Simulation summary

## zinc-blende aluminum nitride
GLLB-SC results
calculated electronic band gap: 6.00 eV
lab value: band gap = 5.4 eV (zincblende, 298 K)

## ordered Ba₀.₅Sr₀.₅TaO₃ (P4/mmm)
PBEsol results
calculated electronic band gap: 0.00 eV

## ordered In₀.₅Ga₀.₅S (R3m)
HSE06@PBE results
calculated electronic band gap: 1.63 eV

## WMo3S4Te4 (Pm), +0.5% biaxial strain in the (001) plane
LDA results
calculated electronic band gap: 0.00 eV